Calculated properties

formula  space group  system  method  remark  result
monoclinic ZrO2  -  nearest-neighbor F_{O}–N_{O} pair, lowest-energy configuration for each charge state  r²SCAN  not checked against measurements  P_min (q = 0), lowest principal value of the elastic dipole tensor Pij (P > 0 for expansion) 0.1 eV; P2 (q = 0), elastic dipole tensor eigenvalue with P1 ≤ P2 ≤ P3 (positive for expansion) 2.1 eV; largest eigenvalue of the defect force-dipole tensor at charge 0 (positive when the defect expands the lattice) 5.1 eV
monoclinic YAl3N4  Cm  point defect Ge_{Al}, ordered compound, not a random alloy, Wyckoff site 2a, 4 × N at d_avg = 1.96 Å  r²SCAN  this charge state isn't settled  closest germanium–nitrogen distance, charge state 0 1.94 Å; off-centre displacement of the Ge atom at charge 0 0.17 Å; closest germanium–nitrogen distance, charge state -1 1.99 Å; off-centre displacement of the Ge atom at charge -1 0.20 Å
phosphosilicate glass (P/Si molar ratio 0.125, simulated as Si32P4O74)  -  reaction Si-O + NH3 → Si-NH2 + H-O of one molecule with one Si-O bond, lowest located in a site search for this bond type  PBE0-D3(BJ) on r2SCAN+rVV10 geometries  the same calculation in r2SCAN+rVV10 missed its lab check on reaction energies; the glass is a bond-switching model  energy of the product minus that of the free molecule plus the empty glass -0.28 eV
amorphous InGaZnO4 capped with amorphous HfO2  -  added F atom (bonded to 2 Hf at 2.06 to 2.26 Å with an angle of 119°; 2.7 Å into the amorphous HfO2 from the interface) at an O vacancy with added 2 F (charge +2; 0.9 Å into the amorphous HfO2 from the interface) in a stack  HSE06  one small model of the interface; includes a wider rearrangement of the stack; atoms move off their sites  IAO atomic charge of fluorine in the electronic ground state -0.51 e
one Al atom on free-standing monolayer 1H-MoS2 with one S vacancy in the upper face, at 4% biaxial tension  -  -  RPBE on r2SCAN+rVV10 geometries  not checked against measurements  activation energy for passing through the sheet from above, starting from the landing site 2.59 eV; bottom-to-top penetration barrier (Eb) from the as-landed adsorbed state 1.95 eV
Pca2₁ Hf0.5Zr0.5O2 with 3.12% Mg on cation sites, compensated by vacancies on 1.56% of O sites  -  biaxially strained (-3%) (001) film, one Zr16Hf15MgO63 special quasi-random supercell, monodomain state, direction 1 the long axis and direction 3 the polar axis, with P measured from fluorite  r²SCAN  not checked against measurements  piezoelectric modulus e31 -0.36 C/m²; piezoelectric modulus e32 -1.77 C/m²; piezoelectric modulus e15 0.05 C/m²; piezoelectric modulus e24 0.90 C/m²
InGaZnO4 in the amorphous phase  -  O atom (bonded to 2 Ga and 2 Zn at 1.96 to 2.09 Å), sample 6, generated by quenching, no defect introduced  r²SCAN  such values missed their lab check; a learned potential made the glass  ¹⁷O quadrupolar coupling constant C_Q 4.00 MHz; EFG tensor asymmetry 0.41
CH2 on clean Mo(110)  -  undissociated, 0.89 molecules/nm²  vdW-DF2  the same calculation in r2SCAN+rVV10 missed its lab check  Ead (negative values indicate attraction to the surface) -4.14 eV